When the (100) surface of MgPb in Pmma (10.7 Å film) is calculated with PBEsol, the electron work function is 3.79 eV.